Calculated properties

With r2SCAN, we obtain for an O atom (bonded to 2 In and 1 Zn; 3.73 Å from the defect) at interstitial H (charge -1; as a hydroxyl; nearest metals Zn at 2.3 Å, Zn at 2.6 Å, Zn at 2.6 Å, In at 2.7 Å and Zn at 2.9 Å) in a-InGaZnO4 cooled at a rate of 3 × 10¹² K/s (remark: not checked against measurements; a learned potential made the glass; metals trap two of the electrons, and in HSE06 such forms are almost never as stable as charge +1; includes a lasting rearrangement of the glass; without the cell's charged background, about 0.2 eV higher per unit of positive charge; with the core hole its sign may differ) an initial-state O 1s core-level binding energy shift relative to the O average in the defect-free film of -0.45 eV and an O 1s binding energy shift in the initial-state approximation, relative to the same atom without the defect of 0.35 eV.
Calculations on an O atom (bonded to 4 In; 2.73 Å from the defect) at an O vacancy holding two H (charge 0; as two H on metals; the missing O was bonded to 1 In and 3 Zn; nearest metals Zn at 1.9 Å, Zn at 2.1 Å, In at 2.1 Å, Zn at 2.8 Å and Zn at 3.3 Å) in amorphous 3:1:1 indium-gallium-zinc oxide with r2SCAN (remark: not checked against measurements; a learned potential made the glass; with the core hole its sign may differ) yield an initial-state O 1s core-level binding energy shift relative to the O average in the defect-free film of 0.22 eV and an O 1s binding energy shift in the initial-state approximation, relative to the same atom without the defect of -0.14 eV.